Calculated properties

rhombohedral In$_2$NP [R3m], under biaxial strain of +1% in the (0001) plane by DFT-PBE → theoretical E$_{gap}$ 0.00 eV
Au6SbAsO8 [P23], on the lattice of Ag6SbAsO8 by DFT-HSE06 → theoretical E$_{gap}$ 0.00 eV